Calculated properties

InGa2AlO6 [R3], R3 order with 46% unlike pairs; MACE-MPA-0+D3(BJ) (machine-learned potential); relative energy vs. the R3 ordering with 54% heteroatomic pairs 10.33 meV atom⁻¹
Sc2InAlO6 [R3], R3 order with 46% unlike pairs; DFT (PBE); relative energy vs. the R3 ordering with 54% heteroatomic pairs 9.108 meV atom⁻¹
ordered ScIn0.5Ga0.5O3 [R3, No. 146], R3 order with 23% unlike pairs; DFT-LDA (remark: doubtful: it includes the strain energy of another functional's geometry); relative energy vs. the R3 ordering with 54% heteroatomic pairs -1.659 meV atom⁻¹